Task: estimate the DFT-PBEsol result for a (10-10) film of Ca2MgIn6 (about 11 Å thick (on the ordered crystal's own axes), with Ga for the outermost In).
Answer: electronic density of states near the Fermi level (within about 0.2 eV) 0.401 states/eV per atom

Q: What does HSE12s give for the (001) surface of MnPt3Cu (Cmcm) (5.8 Å film) (remark: not the ground state)?
A: The electronic density of states near the Fermi level (within about 0.2 eV) is 0.323 states/eV per atom, the spin polarization ratio near the Fermi energy is -10.01 % and the maximum atom-resolved spin moment is 4.620 μB.

Task: estimate the HISS+SOC result for SrMg₂Sn₂ (#129).
Answer: electronic density of states near the Fermi level (within about 0.2 eV) 0.117 states/eV per atom

Q: What does N12 give for the (101) AgSn surface (#87) (8.9 Å film)?
A: The electronic density of states near the Fermi level (within about 0.2 eV) is 0.417 states/eV per atom.

Q: What does DFT (LDA) give for the (100) AuSn surface (#62) (8.7 Å film)?
A: The electronic density of states near the Fermi level (within about 0.2 eV) is 0.492 states/eV per atom.

Task: estimate the DFT-PBEsol result for the (100) surface of BaPd2GeAs (I4/mmm) (6.6 Å film) (remark: doubtful).
Answer: electronic density of states near the Fermi level (within about 0.2 eV) 0.603 states/eV per atom

Task: estimate the r2SCAN+rVV10+SOC result for the (100) Hf₂AlSi₂ surface (#71) (9.6 Å film).
Answer: electronic density of states near the Fermi level (within about 0.2 eV) 0.464 states/eV per atom

Q: What does HSE03 give for the (101) Pd₄Bi₃ surface (#139) (10.4 Å film)?
A: The electronic density of states near the Fermi level (within about 0.2 eV) is 0.382 states/eV per atom.

Q: What does DFT-PBEsol give for the (001) surface of MnZrS3 (P21/m) (14.4 Å film)?
A: The electronic density of states near the Fermi level (within about 0.2 eV) is 0.186 states/eV per atom, the spin polarization ratio near the Fermi energy is 29.07 % and the maximum atom-resolved spin moment is 4.067 μB.

Task: estimate the DFT-PBEsol result for the (11-20) surface of IrB3 (P63/mmc) (7.3 Å film).
Answer: electronic density of states near the Fermi level (within about 0.2 eV) 0.460 states/eV per atom

Task: estimate the optB88-vdW result for the (110) surface of RuRh4Al5 (P4/mmm) (6.3 Å film).
Answer: electronic density of states near the Fermi level (within about 0.2 eV) 0.549 states/eV per atom

Q: What does HSE12+SOC give for the (112̄0) Sc₃GeS₂ surface (#164) (5.6 Å film)?
A: The electronic density of states near the Fermi level (within about 0.2 eV) is 0.303 states/eV per atom.

Task: estimate the DFT-PBEsol result for the (110) surface of Ti2WCu (P4/mmm) (6.7 Å film).
Answer: electronic density of states near the Fermi level (within about 0.2 eV) 1.084 states/eV per atom

Task: estimate the DFT-PBEsol result for the (101̄1) ScHf₂Zr₄ surface (#166) (8.2 Å film).
Answer: electronic density of states near the Fermi level (within about 0.2 eV) 1.442 states/eV per atom

Task: estimate the DFT-r2SCAN result for a (101) slab of CaCu₄Zn₂ (about 8 Å thick (on the ordered crystal's own axes)).
Answer: electronic density of states near the Fermi level (within about 0.2 eV) 0.407 states/eV per atom

Q: What does DFT-HSE06 give for the (110) surface of Ca4Au5In (P4/mmm) (7.6 Å film)?
A: The electronic density of states near the Fermi level (within about 0.2 eV) is 0.458 states/eV per atom.

Q: What does DFT-HSE06 give for the (110) FePdNi₄ surface (#12) (6.4 Å film) (remark: doubtful: the cells may be in different spin or electronic states, so their differences needn't come from the stated change)?
A: The electronic density of states near the Fermi level (within about 0.2 eV) is 0.264 states/eV per atom, the spin polarization ratio near the Fermi energy is -27.13 % and the maximum atom-resolved spin moment is 3.511 μB.

Q: What does BEEF-vdW give for an atomically thin sheet of HfZrTa₂Se₈ (#12) (1 layer)?
A: The electronic density of states near the Fermi level (within about 0.2 eV) is 0.391 states/eV per atom.

Task: estimate the HSE03 result for the (101̄0) IrNi₅ surface (#189) (7.5 Å film).
Answer: electronic density of states near the Fermi level (within about 0.2 eV) 0.320 states/eV per atom, spin polarization ratio near the Fermi energy -35.75 % and maximum atom-resolved spin moment 1.135 μB

Q: What does DFT (LDA) give for Y3Ru2Au (P4/mmm)?
A: The electronic density of states near the Fermi level (within about 0.2 eV) is 0.532 states/eV per atom.

Q: What does DFT-PBEsol give for the (112̄0) Ir surface (#166) (10.8 Å film)?
A: The electronic density of states near the Fermi level (within about 0.2 eV) is 1.182 states/eV per atom.

Q: What does DFT-PBEsol give for CrIr2 (P-62m)?
A: The electronic density of states near the Fermi level (within about 0.2 eV) is 0.941 states/eV per atom, the Voigt–Reuss–Hill shear modulus is 183.4 GPa, the E_Hill is 468.9 GPa, the elastic constant C11 is 620.8 GPa, the elastic constant C12 is 242.7 GPa and the elastic constant C13 is 201.5 GPa.

Task: estimate the DFT-r2SCAN result for the (112̄0) ZnSn₂Bi surface (#160) (6.5 Å film) (remark: doubtful).
Answer: electronic density of states near the Fermi level (within about 0.2 eV) 0.311 states/eV per atom

Q: What does DFT (LDA) give for the (100) surface of MoPd2 (Cmcm) (8.2 Å film)?
A: The electronic density of states near the Fermi level (within about 0.2 eV) is 1.310 states/eV per atom.